Computed values

formula & symmetry & method & net spin moment [μ_B/atom] \\
\hline
Mg9PdSi10P20 & I-4 & r²SCAN & 0.05 \\
IrMnB2 & No. 38 & r²SCAN & 0.83 \\
ordered KTa0.5Nb0.5O3 & No. 2 & r²SCAN & 0.00 \\
Ru4Ag3SrO12 & No. 12 & r²SCAN & 0.05 \\
AgCu4Th & No. 216 & r²SCAN & 0.00 \\
Cu12Ga3Al & Im-3m & r²SCAN & 0.00 \\
BeCu2SiS4 & No. 82 & r2SCAN+rVV10 & 0.00 \\
HfAgCsTe3 & No. 63 & r2SCANh & 0.00 \\